compound; symmetry; method; remark; result
ErNiSn; P-62m; DFT-PBE; 4f moments left out; net magnetic moment 0.00 μB per atom
NaBS2O8; P1; DFT-r2SCAN; -; "density 2.73 g/cm³; energy above competing phases 35 meV/atom; cohesive energy 4.72 eV/atom"
Na2H(BH4); I-42d; DFT-r2SCAN; -; "density 1.17 g/cm³; energy above competing phases 32 meV/atom; cohesive energy 2.83 eV/atom"
NaLuPb; P63/mmc; DFT-r2SCAN; -; bulk modulus 46 GPa